{"compound": "AlB4N5", "space_group": "R3m", "system": "silicon replacing boron (site 2 of 4), 6.25% Si", "method": "PBE", "length of lattice vector a [Å]": 2.700, "lattice parameter c [Å]": 33.40, "mean distance between the dopant and its 4 nearest neighbours [Å]": 1.730, "relative change in volume per atom [%]": 2.568}
{"compound": "modderite (cobalt arsenide)", "system": "(010) slab, 6.9 Å film", "method": "PBEsol", "average distance from each atom to its closest neighbor [Å]": 2.265, "film thickness measured between the outermost atomic centers [Å]": 5.344, "minimum atomic pair distance r_min [Å]": 2.234}